First-principles data

orthorhombic Zn₂HgS₃ (#43)
functional: AMSET without the carriers' screening of phonons (r2SCAN's bands fitted to HSE06's, with spin-orbit coupling)
electron mobility at 600 K (AMSET): 68 cm²/(V s)
maximum n-type power factor at 600 K (AMSET): 3.1 μW/(cm K²)
AMSET thermopower at n = 10¹⁹ cm⁻³ and T = 600 K: -179 μV K⁻¹
peak dimensionless figure of merit for electron carriers at 600 K with an assumed phonon thermal conductivity κph: 0.16
second-best-axis μn at 600 K computed with AMSET: 65 cm²/(V s)
polar optical phonon scattering rate of electrons in the pure crystal at 600 K: 128.3 per ps

orthorhombic ordered Mg₀.₅Zn₃.₅PdO₅ (#25)
functional: r²SCAN
B0: 153 GPa

rhombohedral ZrScN₂ (#166)
functional: PBEsol
volume: 11.5 Å³ per atom

triclinic B₉C₂N₉ (#1)
functional: rev-vdW-DF2
mass per unit volume: 2.32 g/cm3
decomposition energy ΔEd (compound minus competing phases): 50 meV per atom

NaCl-type TmS
functional: r2SCAN+rVV10
minimum principal-axis plasma energy ħω_p,min: 7.37 eV
second-largest principal plasma energy ħω_p as a fraction of the largest: 1
solar absorptance αs (flat surface): 17 %
daylight transmittance at a film thickness of 10 nm: 73 %
plasmonic quality factor −ε1/ε2 at 1064 nm: 7.29
R at 1064 nm: 96 %

tetragonal SnAl₂Cu₁₃S₁₆ (#121), double counting: fixed, kelvin: 600, wavelength: 555
functional: r2SCAN+DMFT at 600 K with no U on the anions and a fixed double counting
paramagnetic gap from the DMFT optics calculation: 0.0 eV
reflectivity at 555 nm (DMFT): 14 %
DMFT-calculated linear absorption coefficient for 555 nm light: 19.6 per μm
DMFT optical spectral weight below 0.5 eV relative to band theory: 102 %
DMFT solar absorptance of a flat metal surface: 52 %
light transmittance τv (metal film, thickness 10 nm, DMFT): 80 %

HfTi3N (Pmn21)
functional: r2SCAN, from the Fermi surface
average Drude plasma frequency: 1.91 eV

hexagonal Be₂MoC₂ (#194), temperature: 300
functional: r²SCAN
r2SCAN BTE 4ph share of heat-carrying phonon scattering at T = 300 K: 1.0 %
phonon mean free path at 50% cumulative lattice thermal conductivity at 300 K (BTE, r2SCAN): 156.4 nm
lattice thermal conductivity enhancement on isotopic purification at 300 K (r2SCAN): 16.5 %

CdZn3Sb2Te3 (P2221)
functional: r2SCAN+rVV10
mass per unit volume: 5.55 g/cm3
decomposition energy ΔEd (compound minus competing phases): 52 meV per atom
cohesion energy: 2.49 eV/atom

orthorhombic SiO₄S (#62)
functional: r2SCAN+rVV10
mass per unit volume: 2.45 g/cm3
decomposition energy ΔEd (compound minus competing phases): 88 meV per atom
cohesion energy: 5.16 eV/atom

orthorhombic Hf₂PbBaGe₃O₁₂ (#19)
functional: r²SCAN
B0: 52 GPa

monoclinic Tl₃KTe₂SeS (#4), temperature: 300, bands: hse06, carriers: electrons, doping: 19
functional: perturbation theory (r2SCAN)
electronic dielectric constant supplied to AMSET: 10.8

SiSeS (P21/c)
functional: vdW-DF-cx
E_form: -0.53 eV/atom

cubic Tl₂Hf₆O (#225)
functional: r²SCAN
E_form: -0.57 eV/atom

rhombohedral InPF₆ (#148), gap: G0W0
functional: the Bethe-Salpeter equation (on r2SCAN's bands, from G0W0's gap)
calculated excitation energy of the lowest bright exciton (using the G0W0 quasiparticle gap): 7.16 eV

cubic Al₆Ga₆PdNd₄ (#229)
functional: r²SCAN
remark: 4f moments left out
magnetic moment per atom: 0.00 μB per atom

Mg2NiCuSnSb (R3m)
functional: r2SCAN+rVV10
mass per unit volume: 6.06 g/cm3
decomposition energy ΔEd (compound minus competing phases): 20 meV per atom
cohesion energy: 3.46 eV/atom
density of states at the Fermi energy: 0.40 per eV per atom

orthorhombic TaCs₃Te₄ (#62), temperature: 300
functional: r2SCAN+rVV10
κL along the highest-κ direction at 300 K (r2SCAN, BTE): 0.18 W m-1 K-1
r2SCAN-BTE orientationally averaged lattice thermal conductivity at 300 K in the isotopically pure limit: 0.17 W m-1 K-1
r2SCAN BTE 4ph share of heat-carrying phonon scattering at T = 300 K: 25.0 %
phonon mean free path at 50% cumulative lattice thermal conductivity at 300 K (BTE, r2SCAN): 2.5 nm
κ_lat along the a axis at 300 K from the phonon Boltzmann equation in r2SCAN: 0.15 W m-1 K-1
component of the lattice thermal conductivity tensor along b at 300 K (DFT-r2SCAN, BTE): 0.18 W m-1 K-1

monoclinic ordered Ga₀.₁₂₅Al₀.₈₇₅N (#8)
functional: r²SCAN
κ_lat along the a axis at 300 K from the phonon Boltzmann equation in r2SCAN: 124.96 W m-1 K-1
component of the lattice thermal conductivity tensor along b at 300 K (DFT-r2SCAN, BTE): 147.12 W m-1 K-1
c-axis κ_lat at 300 K from first-principles Boltzmann transport (r²SCAN): 137.59 W m-1 K-1
phonon mean free path at 50% cumulative lattice thermal conductivity at 300 K (BTE, r2SCAN): 655.3 nm
r2SCAN-BTE orientationally averaged lattice thermal conductivity at 300 K in the isotopically pure limit: 142.90 W m-1 K-1
r2SCAN BTE 4ph share of heat-carrying phonon scattering at T = 300 K: 2.0 %

monoclinic (NO)F·4HF (#9)
functional: BSE on r2SCAN
oxygen K-edge XANES linear dichroic signal: 15.10 Mb
BSE core-exciton binding energy of the first O K-edge peak: 7.9 eV

tetragonal Mg₂LiBTe₄ (#121)
functional: B3LYP
ε_inf: 5.53
wavenumber of the lowest optical phonon at the Γ point: 61 cm⁻¹
max. Gamma-point phonon frequency (incl. LO/TO splitting): 486 cm⁻¹

AgZn3 (P63/mmc), (10-10) surface
functional: r²SCAN
specific surface energy: 0.78 J m⁻²

Sc2Ir5Ge (Pbam)
functional: r²SCAN
volume: 15.0 Å³ per atom

cubic IrMgCa₄ (#216)
functional: r²SCAN
E_form: -0.24 eV/atom

tetragonal Al₂MgSe₄ (#121), bands: hse06, direction: fastest, kelvin: 300, field: 100, length: 50
functional: ensemble Monte Carlo (on r2SCAN's valleys corrected by HSE06)
electron drift mobility in the field direction from Monte Carlo simulation: 500 cm²/(V s)

monoclinic Pb₃LuLa₄Ge (#12)
functional: r²SCAN
calculated band gap Eg: 0.00 eV

orthorhombic LuSe₂S (#63)
functional: r2SCAN+rVV10
majority-minus-minority spin polarisation of the current: 0.00 %
rms electron velocity at the Fermi level: 17.28 10⁵ m/s
min. plasma freq. over all directions: 0.34 eV
ρλ: 16.1 10⁻¹⁶ Ω m²
resistivity–mean free path product along the most favorable axis: 10.7 10⁻¹⁶ Ω m²
plasma frequency along the a axis: 8.85 eV

wolframite-type NbScO₄
functional: HSE06
volume: 11.6 Å³ per atom

tetragonal HgMg₂As₂ (#142)
functional: r²SCAN
mass per unit volume: 5.37 g/cm3
decomposition energy ΔEd (compound minus competing phases): 104 meV per atom
cohesion energy: 2.36 eV/atom

orthorhombic Na₇C₈S₃ (#25)
functional: r²SCAN
mass per unit volume: 1.89 g/cm3
decomposition energy ΔEd (compound minus competing phases): 56 meV per atom
cohesion energy: 4.88 eV/atom
density of states at the Fermi energy: 0.14 per eV per atom

triclinic RbSbTeSe (#1)
functional: HSE06
calculated min. direct gap: 1.37 eV
calculated band gap with SOC: 1.22 eV

rhombohedral PdBiY₄Te₃ (#160)
functional: r2SCAN+rVV10
E_form: -1.30 eV/atom